crystal; case; theory; Hirshfeld charge on the Mg atom [e]; least positive Hirshfeld charge on one cyclopentadienyl ligand [e]; most positive Hirshfeld charge on one cyclopentadienyl ligand [e]; Hirshfeld charge on the ammine ligand [e]; Hirshfeld spin population on the Mg atom; lowest Hirshfeld spin population on one cyclopentadienyl ligand
gaseous MgCp2(NH3)⁺; doublet, cation of: amminebis(cyclopentadienyl)magnesium; ωB97X-D3(BJ); 0.51; -0.12; 0.34; 0.27; 0.02; 0.10